DFT results

near-interface O vacancy in HfO2/Ge(001), 1.2 Å into the amorphous HfO2 from interface 1, the upper (001) face of Ge against HfO2, total charge +1, reaction: H in the O vacancy → the vacancy + H on a nearby anion
functional: HSE06 + transition-state theory with a kT/h prefactor
remark: one path at one site in one model; not checked against measurements
log10 of the forward rate constant (s⁻¹) from the ZPE-corrected barrier at 125 °C: 10.0
log10 of the forward rate constant (s⁻¹) from the ZPE-corrected barrier at 400 °C: 11.4

SiO2 on Si0.5Ge0.5(001) strained to Si, Si dangling bond (backed by two Si and one Ge, a centre of the Pb family) near the interface, 0.9 Å into the Si0.5Ge0.5 from interface 1, total charge 0, reaction: Si-H + H′2 → Si-H′ + HH′
functional: r2SCAN+rVV10 + transition-state theory with a kT/h prefactor
remark: one path at one site in one model; the same calculation in HSE06 missed its lab check
log10 of the forward rate constant (s⁻¹) from the ZPE-corrected barrier at 125 °C: -17.9
log10 of the forward rate constant (s⁻¹) from the ZPE-corrected barrier at 400 °C: -5.1

a Si dangling bond (backed by two Si and one O) near the interface of HfSiO4 on Si(001), 0.6 Å into the Si from interface 2, the lower (001) face of Si against HfSiO4, total charge 0, reaction: Si-H → H in one of that atom's back bonds
functional: RPBE + transition-state theory with a kT/h prefactor
remark: one path at one site in one model; the same calculation in HSE06 missed its lab check
log10 of the forward rate constant (s⁻¹) from the ZPE-corrected barrier at 125 °C: -10.8
log10 of the forward rate constant (s⁻¹) from the ZPE-corrected barrier at 400 °C: -0.9

a C dangling bond (backed by three C, a C on a Si site of the top layer) near the interface of SiO2 on the polar faces of 4H-SiC (model 4), 0.9 Å into the 4H-SiC from interface 1, the Si face, (0001), of 4H-SiC against SiO2, total charge 0, reaction: C-H + NH3 → C-NH2 + H2
functional: RPBE + transition-state theory with a kT/h prefactor
remark: one path at one site in one model; the bonds that change differ from those named; not checked against measurements
log10 of the forward rate constant (s⁻¹) from the ZPE-corrected barrier at 125 °C: -34.0
log10 of the forward rate constant (s⁻¹) from the ZPE-corrected barrier at 400 °C: -14.6
base-10 logarithm of the reverse rate constant (s⁻¹) including zero-point energy at 125 °C: -23.8
base-10 logarithm of the reverse rate constant (s⁻¹) including zero-point energy at 400 °C: -8.6

regular Si–O bond, near-interface, SiO2 on GaN(1-100), 1.3 Å into the amorphous SiO2 from interface 1, total charge 0, reaction: Si-O + HF → Si-F + H-O
functional: HSE06 + transition-state theory with a kT/h prefactor
remark: one path at one site in one model; an end point may not be fully relaxed; not checked against measurements
log10 of the forward rate constant (s⁻¹) from the ZPE-corrected barrier at 125 °C: -8.0
log10 of the forward rate constant (s⁻¹) from the ZPE-corrected barrier at 400 °C: 0.8
base-10 logarithm of the reverse rate constant (s⁻¹) including zero-point energy at 125 °C: 4.5
base-10 logarithm of the reverse rate constant (s⁻¹) including zero-point energy at 400 °C: 8.2

Al2SiO5/GaN(0001) interface with a nearby nitrogen vacancy, 0.8 Å into the GaN from interface 2, the N face, (000-1), of GaN against Al2SiO5, total charge +2, reaction: H in the N vacancy → the vacancy + H on a nearby anion
functional: HSE06 + transition-state theory with a kT/h prefactor
remark: one path at one site in one model; may include a change elsewhere in the stack; not checked against measurements
log10 of the forward rate constant (s⁻¹) from the ZPE-corrected barrier at 125 °C: -13.6
log10 of the forward rate constant (s⁻¹) from the ZPE-corrected barrier at 400 °C: -2.5
base-10 logarithm of the reverse rate constant (s⁻¹) including zero-point energy at 125 °C: 9.2
base-10 logarithm of the reverse rate constant (s⁻¹) including zero-point energy at 400 °C: 11.0

Si dangling-bond defect of the Si_2O≡Si type near the interface of Al2O3 on Si(001), 0.6 Å into the Si from interface 1, the upper (001) face of Si against Al2O3, total charge 0, reaction: among the atoms of Si-H + HCl, a step that breaks Si-H and O-H and forms Si-Cl, Al-O and H-H
functional: RPBE + transition-state theory with a kT/h prefactor
remark: one path at one site in one model; a more direct path may be much lower; not checked against measurements
log10 of the forward rate constant (s⁻¹) from the ZPE-corrected barrier at 125 °C: 3.0
log10 of the forward rate constant (s⁻¹) from the ZPE-corrected barrier at 400 °C: 7.3

regular Hf–O bond, near-interface, HfO2 on Si(001), 1.7 Å into the amorphous HfO2 from interface 1, the upper (001) face of Si against HfO2, total charge 0, reaction: Hf-O + NH3 → Hf-NH2 + H-O
functional: r2SCAN + transition-state theory with a kT/h prefactor
remark: one path at one site in one model; the bonds that change differ from those named; not checked against measurements
log10 of the forward rate constant (s⁻¹) from the ZPE-corrected barrier at 125 °C: -5.4
log10 of the forward rate constant (s⁻¹) from the ZPE-corrected barrier at 400 °C: 2.3
base-10 logarithm of the reverse rate constant (s⁻¹) including zero-point energy at 125 °C: 7.4
base-10 logarithm of the reverse rate constant (s⁻¹) including zero-point energy at 400 °C: 9.9